DFT results

With r2SCAN meta-GGA, we obtain for vacancy-mediated migration of Mn in Ni2Al3 [No. 164] (replacing nickel, with a nickel-site vacancy as its partner) a manganese Bader net charge in the minimum-energy state of -1.39 e, a m_Mn, lowest-energy state of 3.12 μ_B, a relaxation volume in the lowest-energy state of 4.2 Å^3, a nearest manganese-aluminum separation in the lowest-energy state of 2.48 angstrom and a nearest manganese-nickel separation in the lowest-energy state of 2.65 angstrom.
Calculations on Mn interstitial in a-HfSiO4 (for q = +4, averaged over cells with only the lowest-energy site of each counted) with r2SCAN meta-GGA (remark: a learned potential made the glass; charge or spin leaves the guest in some cells) yield a Mn Bader charge of 1.93 e and a net spin moment of 3 μ_B.
Calculations on an extra Mn atom in amorphous Al2O3 (charge 0, mean over cells' lowest sites) with r2SCAN meta-GGA (remark: a learned potential made the glass; an electronic state is unsure) yield a Mn Bader charge of 0.51 e and a net spin moment of 4.5 μ_B.
Calculations on the Mn_{Al} defect in NbAl3 [No. 139] (energetically preferred site among the inequivalent ones) with r2SCAN meta-GGA yield a net Bader charge of manganese of -0.17 e, a local magnetic moment on Mn of 3.69 μ_B, a relaxation volume of 1.2 Å^3, a d_min(Mn-Al) of 2.69 angstrom and a d_min(Mn-Nb) of 2.90 angstrom.